an AbA-BaB-stacked antiparallel bilayer with WS₂ on top of MoS₂ (stacking read from the bottom up, capitals denote anions, lattice-matched by strain, electrostatically doped in a symmetric double-gate geometry, carrier temperature 300 K, ions clamped) was studied in rev-vdW-DF2 (remark: not checked against measurements), where its fraction of holes in layer 1 from the bottom at p = 3×10¹³ cm⁻² equals 0.44, its fraction of holes in layer 2 from the bottom at p = 3×10¹³ cm⁻² equals 0.56, its fraction of holes in layer 1 from the bottom at p = 1×10¹³ cm⁻² equals 0.43, its fraction of holes in layer 2 from the bottom at p = 1×10¹³ cm⁻² equals 0.57, its fraction of holes in layer 1 from the bottom at p = 0.3×10¹³ cm⁻² equals 0.42 and its fraction of holes in layer 2 from the bottom at p = 0.3×10¹³ cm⁻² equals 0.58. Within r2SCAN+rVV10, few-layer WS₂ (N = 3, stacking order AbA BcB AbA) (sites labeled bottom to top, uppercase for anions, carriers induced equally by top and bottom gates, Fermi-Dirac occupations at 300 K, frozen geometry) (remark: not checked against measurements) is found to have a fraction of holes in layer 1 from the bottom at p = 3×10¹³ cm⁻² of 0.24, a fraction of holes in layer 2 from the bottom at p = 3×10¹³ cm⁻² of 0.52, a fraction of holes in layer 3 from the bottom at p = 3×10¹³ cm⁻² of 0.24, a fraction of holes in layer 1 from the bottom at p = 1×10¹³ cm⁻² of 0.21, a fraction of holes in layer 2 from the bottom at p = 1×10¹³ cm⁻² of 0.57 and a fraction of holes in layer 3 from the bottom at p = 1×10¹³ cm⁻² of 0.21.